Simulation summary

r2SCAN predicts that Ba2Ni2Ga [C2/c] has an ω_p of 2.43 eV, a Fermi velocity v_F (rms) of 3.55 ×10⁵ m/s, a bulk resistivity × electron mean free path of 32.3 ×10⁻¹⁶ Ω m², a lowest plasma frequency ω_p of 1.64 eV, a Drude plasma energy (maximum over directions) of 3.23 eV and a resistivity × MFP along the best axis of 20.2 ×10⁻¹⁶ Ω m². r2SCAN gives CePd2GeSi [I4mm] an ω_p of 3.65 eV, a Fermi velocity v_F (rms) of 4.06 ×10⁵ m/s, a bulk resistivity × electron mean free path of 16.5 ×10⁻¹⁶ Ω m², a lowest plasma frequency ω_p of 3.27 eV, a Drude plasma energy (maximum over directions) of 4.32 eV and a resistivity × MFP along the best axis of 12.3 ×10⁻¹⁶ Ω m². r2SCAN predicts that Mn2Pd3Pt2 [C2/m] has an ω_p of 2.82 eV, a Fermi velocity v_F (rms) of 2.31 ×10⁵ m/s, a bulk resistivity × electron mean free path of 18.0 ×10⁻¹⁶ Ω m², a lowest plasma frequency ω_p of 2.43 eV, a Drude plasma energy (maximum over directions) of 3.28 eV and a resistivity × MFP along the best axis of 14.0 ×10⁻¹⁶ Ω m². r2SCAN predicts that manganese tantalum telluride (MnTa₂Te₄) [C2/m, #12] has an ω_p of 1.46 eV, a Fermi velocity v_F (rms) of 2.59 ×10⁵ m/s, a bulk resistivity × electron mean free path of 64.5 ×10⁻¹⁶ Ω m², a lowest plasma frequency ω_p of 1.05 eV, a Drude plasma energy (maximum over directions) of 1.74 eV and a resistivity × MFP along the best axis of 47.0 ×10⁻¹⁶ Ω m².